Ba₂LaIr (space group #160), 193Ir nuclear gamma resonance (NGR) spectrum by r2SCAN → Ir isomer shift relative to Ir metal 3.32 mm/s
LaVSi₃ (space group #194) by r2SCAN → volume-specific absorption cross-section σ_abs/V of a small sphere in H₂O (400–700 nm) 8.9 μm²/μm³, volume-specific absorption cross-section σ_abs/V of a small sphere in H₂O (700–1350 nm) 3.0 μm²/μm³